Li2PtSi3 (P6_3/mmc, no. 194); DFT (r2SCAN); reflectance at 450 nm: 55 %; reflectance at 550 nm: 54 %; reflectance at 633 nm: 54 %; reflectance at 650 nm: 55 %
Y2PdZn2 (C2/m, no. 12); DFT (r2SCAN); reflectance at 450 nm: 48 %; reflectance at 550 nm: 60 %; reflectance at 633 nm: 66 %; reflectance at 650 nm: 67 %
SrIrPdGe2 (I-4m2); DFT (r2SCAN); reflectance at 450 nm: 38 %; reflectance at 550 nm: 40 %; reflectance at 633 nm: 52 %; reflectance at 650 nm: 52 %
Nb3Ru (Cmcm, no. 63); DFT (r2SCAN); reflectance at 450 nm: 62 %; reflectance at 550 nm: 67 %; reflectance at 633 nm: 68 %; reflectance at 650 nm: 69 %
Mg2AgAu4In (R-3m); DFT (r2SCAN); reflectance at 450 nm: 82 %; reflectance at 550 nm: 83 %; reflectance at 633 nm: 78 %; reflectance at 650 nm: 77 %
CoPt (Cmcm, no. 63); DFT (r2SCAN); reflectance at 450 nm: 66 %; reflectance at 550 nm: 64 %; reflectance at 633 nm: 68 %; reflectance at 650 nm: 67 %
HgTaS2 (R-3m, no. 166); r2SCAN+rVV10; reflectance at 450 nm: 35 %; reflectance at 550 nm: 40 %; reflectance at 633 nm: 49 %; reflectance at 650 nm: 49 %
NbMnRuRh (F-43m, no. 216); DFT (r2SCAN); reflectance at 450 nm: 59 %; reflectance at 550 nm: 59 %; reflectance at 633 nm: 55 %; reflectance at 650 nm: 55 %
Y3RhPt2GaSn2 (Amm2); DFT (r2SCAN); reflectance at 450 nm: 47 %; reflectance at 550 nm: 50 %; reflectance at 633 nm: 46 %; reflectance at 650 nm: 46 %
BiIn4Te3 (I4/mmm, no. 139); r2SCAN+rVV10; reflectance at 450 nm: 62 %; reflectance at 550 nm: 53 %; reflectance at 633 nm: 51 %; reflectance at 650 nm: 51 %
Ca2LaCu9 (R-3m); DFT (r2SCAN); reflectance at 450 nm: 52 %; reflectance at 550 nm: 60 %; reflectance at 633 nm: 64 %; reflectance at 650 nm: 66 %
LaAg3Al (I4mm, no. 107); DFT (r2SCAN); reflectance at 450 nm: 55 %; reflectance at 550 nm: 64 %; reflectance at 633 nm: 67 %; reflectance at 650 nm: 66 %
Sr3In8Ga3 (Immm, no. 71); DFT (r2SCAN); reflectance at 450 nm: 68 %; reflectance at 550 nm: 67 %; reflectance at 633 nm: 62 %; reflectance at 650 nm: 62 %
Dy (R-3m, no. 166); DFT (r2SCAN); reflectance at 450 nm: 55 %; reflectance at 550 nm: 54 %; reflectance at 633 nm: 56 %; reflectance at 650 nm: 56 %
Ta2WRu (Fm-3m, no. 225); DFT (r2SCAN); reflectance at 450 nm: 58 %; reflectance at 550 nm: 65 %; reflectance at 633 nm: 66 %; reflectance at 650 nm: 64 %
RuSi (Pnma, no. 62); DFT (r2SCAN); reflectance at 450 nm: 47 %; reflectance at 550 nm: 46 %; reflectance at 633 nm: 46 %; reflectance at 650 nm: 46 %
Fe2PtCu (I4/mmm); DFT (r2SCAN); reflectance at 450 nm: 51 %; reflectance at 550 nm: 62 %; reflectance at 633 nm: 64 %; reflectance at 650 nm: 64 %
YZnIn (P6_3mc, no. 186); DFT (r2SCAN); reflectance at 450 nm: 46 %; reflectance at 550 nm: 51 %; reflectance at 633 nm: 57 %; reflectance at 650 nm: 59 %
Ti4CrMn5 (P4/mmm, no. 123); DFT (r2SCAN); reflectance at 450 nm: 45 %; reflectance at 550 nm: 44 %; reflectance at 633 nm: 47 %; reflectance at 650 nm: 48 %
Zn7Al5 (C2/m, no. 12); DFT (r2SCAN); reflectance at 450 nm: 87 %; reflectance at 550 nm: 88 %; reflectance at 633 nm: 87 %; reflectance at 650 nm: 87 %
CaYAg2Ga4 (Amm2, no. 38); DFT (r2SCAN); reflectance at 450 nm: 52 %; reflectance at 550 nm: 56 %; reflectance at 633 nm: 59 %; reflectance at 650 nm: 60 %
ScTeSe (Cmcm, no. 63); r2SCAN+rVV10; reflectance at 450 nm: 34 %; reflectance at 550 nm: 37 %; reflectance at 633 nm: 35 %; reflectance at 650 nm: 34 %
Ca3Pd7P4 (C2/m); DFT (r2SCAN); reflectance at 450 nm: 41 %; reflectance at 550 nm: 43 %; reflectance at 633 nm: 45 %; reflectance at 650 nm: 45 %
SrPd9Ge2 (I4_1/amd, no. 141); DFT (r2SCAN); reflectance at 450 nm: 58 %; reflectance at 550 nm: 58 %; reflectance at 633 nm: 60 %; reflectance at 650 nm: 60 %
YbPb (P4/mmm, no. 123); DFT (r2SCAN); reflectance at 450 nm: 51 %; reflectance at 550 nm: 55 %; reflectance at 633 nm: 65 %; reflectance at 650 nm: 67 %
BaPdCuGa2 (P4/nmm, no. 129); DFT (r2SCAN); reflectance at 450 nm: 55 %; reflectance at 550 nm: 63 %; reflectance at 633 nm: 71 %; reflectance at 650 nm: 72 %
Lu2TlC (P6_3/mmc, no. 194); DFT (r2SCAN); reflectance at 450 nm: 41 %; reflectance at 550 nm: 50 %; reflectance at 633 nm: 55 %; reflectance at 650 nm: 55 %
MgNiIn5 (P4/mmm, no. 123); DFT (r2SCAN); reflectance at 450 nm: 75 %; reflectance at 550 nm: 77 %; reflectance at 633 nm: 77 %; reflectance at 650 nm: 76 %
MgCuIn (Pnma, no. 62); DFT (r2SCAN); reflectance at 450 nm: 52 %; reflectance at 550 nm: 59 %; reflectance at 633 nm: 73 %; reflectance at 650 nm: 75 %
Sc2Ni2Ag (P4/mbm, no. 127); DFT (r2SCAN); reflectance at 450 nm: 51 %; reflectance at 550 nm: 56 %; reflectance at 633 nm: 56 %; reflectance at 650 nm: 57 %
ZnIn3Ga3Ge2 (P-62m, no. 189); DFT (r2SCAN); reflectance at 450 nm: 84 %; reflectance at 550 nm: 85 %; reflectance at 633 nm: 82 %; reflectance at 650 nm: 82 %
MnPt6Al (P4/mmm, no. 123); DFT (r2SCAN); reflectance at 450 nm: 63 %; reflectance at 550 nm: 58 %; reflectance at 633 nm: 58 %; reflectance at 650 nm: 59 %